Simulation summary

Within PBE+D3(BJ), Sn3S4Se2 [C2/m] (remark: doubtful) is found to have a directionally averaged hole effective mass (harmonic mean) of 0.610 m₀.
Within PBE+D3(BJ), As4S2Se2Br3Cl [Pm] (remark: doubtful) is found to have a directionally averaged hole effective mass (harmonic mean) of 1.775 m₀.
Within LDA, Ge2SSe [P2_1/m] is found to have a directionally averaged hole effective mass (harmonic mean) of 0.458 m₀.
Al2Ga2Te2SeS [P3m1] was studied in PBE+D3(BJ), where its directionally averaged hole effective mass (harmonic mean) equals 0.309 m₀ and its mixing energy relative to Ga4Te2SeS and Al4Te2SeS in the P3m1 structure equals 27.48 meV atom⁻¹.
A nanosheet of gallium(II) sulfide (GaS) [P-6m2] (2 layers) was studied in LDA, where its directionally averaged hole effective mass (harmonic mean) equals 3.949 m₀.
A nanosheet of γ-gallium(II) selenide (3 layers) was studied in vdW-DF-cx, where its directionally averaged hole effective mass (harmonic mean) equals 2.897 m₀.
A sheet of PtSeTe was studied in r2SCAN, where its directionally averaged hole effective mass (harmonic mean) equals 0.857 m₀.
Within LAK, a nanosheet of WMoO6 [Pmc2_1] (2 layers) is found to have a directionally averaged hole effective mass (harmonic mean) of 1.181 m₀.
Within r2SCAN, Ac4O4BrCl3 [I4mm] (remark: doubtful) is found to have a directionally averaged hole effective mass (harmonic mean) of 1.694 m₀.
Within r2SCAN, a nanosheet of Sn3S2Se4 [C2/m] (2 layers) is found to have a directionally averaged hole effective mass (harmonic mean) of 0.361 m₀.
Within LDA, PbNiI4 [C2/m] (remark: doubtful: the gap is so narrow that the bands may be inverted) is found to have a directionally averaged hole effective mass (harmonic mean) of 0.556 m₀.
Within LDA, Mg2Zn2S3Te [Amm2] is found to have a directionally averaged hole effective mass (harmonic mean) of 0.368 m₀ and a mixing energy relative to Zn4S3Te and Mg4S3Te in the Amm2 structure of 18.19 meV atom⁻¹.
Within LDA, a nanosheet of Sb2SeTe2 [R3m] (2 layers) is found to have a directionally averaged hole effective mass (harmonic mean) of 0.174 m₀.
Na8TiSn3O12 [C2] was studied in r²SCAN+D3(BJ) (remark: doubtful), where its directionally averaged hole effective mass (harmonic mean) equals 5.459 m₀.
Within PBEsol, Sn2Si3GeN8 [Pm] (remark: doubtful) is found to have a directionally averaged hole effective mass (harmonic mean) of 5.428 m₀.
titanium tetrabromide (TiBr4) [C2/c] was studied in r2SCAN, where its directionally averaged hole effective mass (harmonic mean) equals 0.988 m₀.
A nanosheet of indium monotelluride (InTe) [R3m] (2 layers) was studied in vdW-DF-cx, where its directionally averaged hole effective mass (harmonic mean) equals 1.349 m₀.
A nanosheet of In2SeS [P-3m1] (3 layers) was studied in LDA, where its directionally averaged hole effective mass (harmonic mean) equals 1.874 m₀.
WMoTe4 [Cm] was studied in r²SCAN+D3(BJ), where its directionally averaged hole effective mass (harmonic mean) equals 1.342 m₀.
Within PBEsol, In2Al5GaO12 [P1] is found to have a directionally averaged hole effective mass (harmonic mean) of 3.778 m₀.
Within PBEsol, Ga4Al2P3SbAs2 [Cm] is found to have a directionally averaged hole effective mass (harmonic mean) of 0.173 m₀.
Within LDA, WMoTe2Se2 [Pm] is found to have a directionally averaged hole effective mass (harmonic mean) of 1.351 m₀.
Within PBEsol, KYCdAs2 [Cmc2_1] is found to have a directionally averaged hole effective mass (harmonic mean) of 0.362 m₀.
Within rVV10, a nanosheet of V2MoO8 [Cm] (1 layer) is found to have a directionally averaged hole effective mass (harmonic mean) of 6.596 m₀.
AlGaP2 [Cm] was studied in PBE, where its directionally averaged hole effective mass (harmonic mean) equals 0.298 m₀.
Within PBE, Al5InAs5P [Cm] is found to have a directionally averaged hole effective mass (harmonic mean) of 0.230 m₀, a VRH shear modulus G of 38.18 GPa, an E_VRH of 96.03 GPa, a frequency of the highest optical mode at Γ in the computed cell of 390.1 cm-1, a mixing energy relative to In6As5P and Al6As5P in the Cm structure of 7.469 meV atom⁻¹ and a Poisson's ratio (Voigt–Reuss–Hill average) of 0.258.
In6Ga6P9SbAs2 [Pm] was studied in PBEsol (remark: doubtful: the gap is so narrow that the bands may be inverted), where its directionally averaged hole effective mass (harmonic mean) equals 0.093 m₀.
Within SCAN, Ga2AlP2As [P3m1] is found to have a directionally averaged hole effective mass (harmonic mean) of 0.201 m₀.
A nanosheet of 2H-molybdenum ditelluride [P6_3/mmc] (1 layer) was studied in PBE, where its directionally averaged hole effective mass (harmonic mean) equals 0.700 m₀.
Ga2AlAs2Sb [Imm2] was studied in PBEsol, where its directionally averaged hole effective mass (harmonic mean) equals 0.089 m₀, its VRH shear modulus G equals 36.65 GPa, its E_VRH equals 92.10 GPa, its Poisson's ratio (Voigt–Reuss–Hill average) equals 0.257 and its hardness (Vickers, empirical estimate) equals 5.534 GPa.
A nanosheet of As4S3Se3 [Cm] (1 layer) was studied in PBE+D3(BJ), where its directionally averaged hole effective mass (harmonic mean) equals 0.423 m₀.
HfZrGeSi3N8 [Pm] was studied in r²SCAN+D3(BJ) (remark: doubtful), where its directionally averaged hole effective mass (harmonic mean) equals 1.436 m₀.